DFT results

Task: estimate the PBE result for In5GaAs6 (Pm) (+0.75% biaxial strain in the (010) plane).
Answer: strain energy per atom 0.794 meV per atom and mean in-plane stress σ∥ (positive = tensile) 0.761 GPa

Task: estimate the r2SCAN+rVV10 result for sodium octafluoroprotactinate(V) (Na₃PaF₈) (I4/mmm, #139) (uniaxially strained by +2.4% along [001]) (remark: doubtful).
Answer: directionally averaged hole effective mass (harmonic mean) 2.833 m_e

Task: estimate the LDA result for rock-salt lead selenide (Fm-3m, #225).
Answer: crystal density 8.619 g/cm³, mean nearest-neighbour distance 3.021 Å, lattice parameter along the a axis 6.042 Å and avg. NN distance at the Pb site (6 neighbors) 3.021 Å
As measured, it has a density of 8.08 g/cm³ (clausthalite, given as specific gravity, natural mineral) and a = 6.12 Å (cubic, 298 K).

Task: estimate the PBE result for HfZrVO6 (P3m1).
Answer: net magnetization 0.11 Bohr magnetons per atom